Computed values

Crystal & System & Theory & Remark & Result \\
\hline
TiN(001)/a-Al$_2$O$_3$/TiN(001) stack with 5.2 extra O atoms per nm² & added O atom (bonded to 4 Ti at 1.90 to 1.91 Å; 3.2 Å into the electrode from the electrode's outer plane) at interstitial O (3.2 Å into the electrode from the electrode's outer plane) in a stack & PBEsol ΔSCF on r2SCAN geometries & atoms' shifts narrowly missed their lab check; one small model of the interface; the stack has a lower, rebuilt form & XPS binding energy of O 1s with respect to the Fermi level, calibrated to a single experimental line 530.68 eV \\
orthorhombic (Pca2_1) Hf$_{0.5}$Zr$_{0.5}$O$_2$(001) ferroelectric capacitor with Mo(110) electrodes at zero bias & 8 cation planes thick, ordered alloy, bcc Mo strained to fit the film, single domain, polarization counted from cubic fluorite, with Si in place of all the outermost cations at its top interface, polarized away from the top interface & r2SCAN+rVV10 & not checked against measurements & polarisation along the film normal at mid-thickness as a proportion of its bulk value 95 % \\
β-silicon carbide & - & r2SCAN+rVV10//rev-vdW-DF2 & not checked against measurements & temperature-dependent free energy of formation evaluated at 200 °C in the harmonic approximation -0.311 eV per atom; temperature-dependent free energy of formation evaluated at 300 °C in the harmonic approximation -0.307 eV per atom; temperature-dependent free energy of formation evaluated at 400 °C in the harmonic approximation -0.303 eV per atom \\
an N vacancy in a stack of amorphous Ta2O5 between TiN(001) electrodes & 4.2 Å inside the electrode from interface 1, at a site bonded to 6 Ti, 8.6×10¹³ per cm² & r²SCAN & one site in one model; the oxide holds a little charge at the Fermi level; only its sign was checked against measurements & shift in electron barrier height (positive if the EWF increases) 0.00 eV \\